DFT results

With r2SCAN+rVV10, we obtain for HgIn4Se3 (space group Pmn2_1) a volume per atom of 32 A^3/atom.

Calculations on InMo3Te3 (space group P63/m) with r2SCAN+rVV10 yield a theoretical band gap E_g of 0.0 eV. In experiments on it, the band gap is 0 eV (a metal, no gap).

With RPBE, we obtain for Nb6Ni16Si7 (space group Fm-3m) an adsorption energy of atomic hydrogen at the GGA-RPBE level of -0.90 eV.

With HSE, we obtain for SmAsO4 (space group I4_1/a) (remark: 4f levels left out) a theoretical band gap E_g of 6.1 eV.

With r²SCAN, we obtain for the (10-10) face of InHf3N2 (space group P6_3/mmc) a surface formation energy of 1.7 J m⁻².

With HSEsol, we obtain for BiCu8In4Al4Te15 (space group P1) a density ρ of 5.88 g/cm³ and an E_compound − E_competing phases of 38 meV atom⁻¹.

Calculations on the (001) surface of Ru5Ir3 (space group Pmm2) with the study of adsorption in BEEF-vdW (on RPBE's structures) yield a σ_BEEF-vdW(ΔE_ads(H)) of 0.07 eV, a σ_BEEF-vdW(ΔE_ads(S)) of 0.28 eV and a BEEF-vdW ensemble uncertainty in the adsorption energy difference between H and S of 0.27 eV.

With HSE, we obtain for Tl2SiSe3 (space group P-1) a theoretical band gap E_g of 2.2 eV. In experiments on Tl2SiSe3 (phase not stated), the band gap is 2.1 eV.